{"formula": "monoclinic ordered InSn₀.₅Ge₀.₅S₂", "sg": "P2/m", "xc": "MACE-MPA-0 (machine-learned potential)", "formation energy from the elements [eV atom⁻¹]": -0.35}
{"formula": "trigonal BaLaAl₂Ge₂", "sg": "P3̄m1", "xc": "SCAN+rVV10", "remark": "doubtful: it includes the strain energy of another functional's geometry", "formation energy from the elements [eV atom⁻¹]": -0.66}
{"formula": "tetragonal MgLi₄P₂", "sg": "P4₂/mnm", "xc": "r²SCAN", "formation energy from the elements [eV atom⁻¹]": -0.71}
{"formula": "KBrF6", "sg": "R-3m", "xc": "rSCAN", "remark": "doubtful: it includes the strain energy of another functional's geometry", "formation energy from the elements [eV atom⁻¹]": -1.55}
{"formula": "rhombohedral Rb₃ScAl₂Sb₃H₃", "sg": "R3", "xc": "r²SCAN", "formation energy from the elements [eV atom⁻¹]": -0.51}
{"formula": "rhombohedral ordered PbS₀.₈Se₀.₂", "sg": "R3̄m", "xc": "r²SCAN", "formation energy from the elements [eV atom⁻¹]": -0.69}
{"formula": "orthorhombic WBiO₄", "sg": "Pnc2", "xc": "r²SCAN", "formation energy from the elements [eV atom⁻¹]": -1.78}
{"formula": "triclinic ordered Cs₁.₅Rb₀.₅PdTeSe", "sg": "P1", "xc": "LDA", "remark": "doubtful: it includes the strain energy of another functional's geometry", "formation energy from the elements [eV atom⁻¹]": -0.85}
{"formula": "monoclinic InGaAl₄P₂Sb₄", "sg": "Cm", "xc": "GAM", "formation energy from the elements [eV atom⁻¹]": 0.17}
{"formula": "rhombohedral YAuOS", "sg": "R3̄m", "xc": "PBEsol", "formation energy from the elements [eV atom⁻¹]": -1.85}
{"formula": "cubic MgCuIn", "sg": "F4̄3m", "xc": "r²SCAN", "formation energy from the elements [eV atom⁻¹]": -0.09}
{"formula": "trigonal TaZrC", "sg": "P3m1", "xc": "PET-OMAD-S (machine-learned potential)", "formation energy from the elements [eV atom⁻¹]": -0.65}
{"formula": "tetragonal Ag₂CuPbTe₄", "sg": "I4̄2m", "xc": "HSE06", "formation energy from the elements [eV atom⁻¹]": -0.12}
{"formula": "Ca2Cu4Te3Se", "sg": "Cm", "xc": "PBEsol", "formation energy from the elements [eV atom⁻¹]": -0.65}
{"formula": "trigonal C₅Ge₄Si₃", "sg": "P3m1", "xc": "rev-vdW-DF2", "remark": "doubtful: it includes the strain energy of another functional's geometry", "formation energy from the elements [eV atom⁻¹]": 0.60}
{"formula": "rhombohedral LaPdAs₂", "sg": "R3̄m", "xc": "r²SCAN", "remark": "doubtful: it relaxed to a cell whose proportions differ from the given one's by over 8%", "formation energy from the elements [eV atom⁻¹]": -0.91}
{"formula": "RaGa2H6", "sg": "R3m", "xc": "PBEsol", "formation energy from the elements [eV atom⁻¹]": -0.10}
{"formula": "V6MoRh", "sg": "Cmmm", "xc": "optPBE-vdW", "formation energy from the elements [eV atom⁻¹]": -0.20}
{"formula": "rhombohedral ordered Cs₂Se₀.₅Te₀.₅", "sg": "R3̄m", "xc": "r2SCAN+D3(BJ)", "formation energy from the elements [eV atom⁻¹]": -1.26}
{"formula": "rhombohedral ordered Mg₀.₇₅Zn₀.₂₅Se₀.₅Te₀.₅", "sg": "R3m", "xc": "TM", "formation energy from the elements [eV atom⁻¹]": -0.90}
{"formula": "tetragonal Ti₃Ag₄", "sg": "I4/mmm", "xc": "r²SCAN", "formation energy from the elements [eV atom⁻¹]": 0.00}
{"formula": "orthorhombic V₃Ag", "sg": "Cmmm", "xc": "SCAN", "remark": "doubtful: it includes the strain energy of another functional's geometry", "formation energy from the elements [eV atom⁻¹]": 0.13}
{"formula": "tetragonal CsBaCl₃", "sg": "P4/mbm", "xc": "PBEsol", "formation energy from the elements [eV atom⁻¹]": -2.35}
{"formula": "trigonal PdAuSb₂", "sg": "P3̄m1", "xc": "HSE06", "formation energy from the elements [eV atom⁻¹]": -0.31}
{"formula": "orthorhombic PtB (platinum monoboride)", "sg": "Pnma", "xc": "HSE06", "remark": "doubtful: it includes the strain energy of another functional's geometry", "formation energy from the elements [eV atom⁻¹]": -0.11}
{"formula": "Ag2H6As2IBr", "sg": "Pm", "xc": "r²SCAN", "formation energy from the elements [eV atom⁻¹]": -0.13}
{"formula": "Ag3InSnBi", "sg": "R3", "xc": "RPA@r2SCAN", "formation energy from the elements [eV atom⁻¹]": 0.08}
{"formula": "hexagonal Sc₃Ir₂In₃", "sg": "P6̄2m", "xc": "PBEsol", "formation energy from the elements [eV atom⁻¹]": -0.68}
{"formula": "trigonal AlB₂P₃", "sg": "P3m1", "xc": "RPA@r2SCAN", "formation energy from the elements [eV atom⁻¹]": -0.35}
{"formula": "cubic HfPtNiIn", "sg": "F4̄3m", "xc": "PBEsol", "formation energy from the elements [eV atom⁻¹]": -0.63}
{"formula": "trigonal SrMgAu₂In₂", "sg": "P3̄m1", "xc": "r2SCAN+SOC", "formation energy from the elements [eV atom⁻¹]": -0.61}
{"formula": "tetragonal Ni₂AgGa", "sg": "I4/mmm", "xc": "LDA", "remark": "doubtful: it includes the strain energy of another functional's geometry", "formation energy from the elements [eV atom⁻¹]": -0.13}